First-principles data

Q: What does mBJ give for HfSnGe2O8 [I-4] (+1.6% uniaxial strain along [001])?
A: The calculated min. direct gap is 3.966 eV.

Q: What does HSE06@PBE give for GeSiO4 [P21/c]?
A: The calculated band gap Eg is 4.55 eV.